At the DFT (r2SCAN) level, ZnSn(SO4)3 (R3c) (remark: has imaginary modes; without LO-TO splitting) shows a highest zone-center phonon of 1364 cm⁻¹. According to DFT (r2SCAN), MnGeOTe (P21/m) (remark: has imaginary modes; without LO-TO splitting) has a highest zone-center phonon of 520 cm⁻¹.